Simulation summary

PET-OMat-S (machine-learned potential) predicts that Ca4Cu4As2BiSb [Imm2, #44] (remark: doubtful: the cell and its end members may not have kept one structure) has an energy of mixing from Ca2Cu2AsSb and Ca2Cu2AsBi in the P-6m2 structure of -0.240 meV/atom.